formula & symmetry & method & calculated band gap [eV] \\
\hline
MoSbO₅ & C2/c, monoclinic & r²SCAN+rVV10 & 1.66 \\
MnFe4In5O15 & Cmcm & r²SCAN+U+rVV10 & 1.75 \\
TeS₅ & C2, monoclinic & HSE06 & 2.21 \\
MnFe₃Al₈ & P4/mmm, tetragonal & r2SCAN & 0.00 \\